Crystal & System & Functional & Remark & ²H NMR quadrupolar coupling parameter C_Q [MHz] & EFG asymmetry parameter η \\
\hline
low-density non-crystalline InGaZnO$_4$ (mass density 4.75 g/cm³) & H atom (neighbours Ga at 1.58 Å (which has 3 O), In at 2.21 Å (4 O); nearest O at 2.72 and 2.76 Å) at an O vacancy holding one H (charge -1; as H on metal; the missing O was bonded to 2 In and 1 Ga; nearest metals Ga at 1.6 Å, In at 2.3 Å, Ga at 3.3 Å, In at 3.6 Å and In at 3.7 Å) & HSE06 on r2SCAN geometries & such values missed their lab check, which had only other elements; a learned potential made the glass; metals trap two of the electrons, and in HSE06 such forms are almost never as stable as charge +1 & 0.085 & 0.07 \\